Computed values

hexagonal FrScSe2 (space group P6_3/mmc) by PBEsol → cell volume per atom 28.7 A^3/atom
RbKSe5 (space group Cm) by PBEsol → cell volume per atom 28.8 A^3/atom